First-principles data

HgGaCl4 (space group P-1) / rev-vdW-DF2 / formation energy -1.1 eV/atom
TiFePd2 (space group No. 139) / PBEsol+SOC / theoretical band gap 0.0 eV